With r²SCAN, we obtain for Li2NpN2 (space group P-3m1) a valence-band hole effective mass within the ab plane of 4.4 m_0.

With r²SCAN, we obtain for SrInAl (space group Ima2) an EFG Vzz (Sr) of 2.29 ×10²¹ V/m², an asymmetry parameter of the electric field gradient at Sr of 0.17, an abs(CQ) for Sr of 16.9 MHz, a highest zero-field quadrupole resonance frequency of the Sr nuclei of 2.81 MHz, an EFG Vzz (In) of -2.40 ×10²¹ V/m² and an asymmetry parameter of the electric field gradient at In of 0.34.

Calculations on Eu2GeB2O8 (space group Pbcn) with r²SCAN yield a dE_g/dP of 7.5 meV/GPa, a calculated change in band gap per unit volumetric strain of -0.96 eV, a calculated dE_g^dir/d ln V of -0.96 eV, a logarithmic derivative of the magnetic moment with respect to volume of 0.20 and an incompressibility K of 128 GPa.

With r²SCAN, we obtain for Fe3Al2Si3 (space group P-1) a C24 of 27.2 GPa, a C25 of 10.0 GPa, a C26 of -18.6 GPa, a C34 of -1.4 GPa, a C35 of -1.1 GPa and a C36 of 10.5 GPa.

Calculations on Ni3Pd2Pt (space group P-1) with r²SCAN yield an average net Bader charge per Ni atom of 0.29 e, an average net Bader charge per Pd atom of -0.20 e and an average net Bader charge per Pt atom of -0.48 e.

With r²SCAN, we obtain for Ir-193 Moessbauer spectrometry of Cr3IrB3 (space group Cmcm) an Ir IS vs. Ir metal of 0.51 mm/s.

Calculations on Sc4CuAl3 (space group P4/mmm) with r²SCAN yield an imaginary part of the interband dielectric function at 0.5 eV of 33, an imaginary part of the interband dielectric function at 0.75 eV of 31, an imaginary part of the interband dielectric function at 1 eV of 27, an imaginary part of the interband dielectric function at 1.25 eV of 28, an imaginary part of the interband dielectric function at 1.5 eV of 22 and an imaginary part of the interband dielectric function at 2 eV of 23.

With r²SCAN, we obtain for Ca3Pd2Ge4 (space group C2/m) an average volume of calcium atoms by Bader partitioning of 14.0 Å^3, an average volume of palladium atoms by Bader partitioning of 23.6 Å^3 and an average volume of germanium atoms by Bader partitioning of 25.1 Å^3.